Computed values

Ni3Ga7 (211) surface (Im-3m), ISPIN = 1; r2SCAN meta-GGA; surface energy: 1.26 J m⁻²
CdIn2SiSb4 (I-42m); HSE06+D3; formation energy per atom: -0.01 eV per atom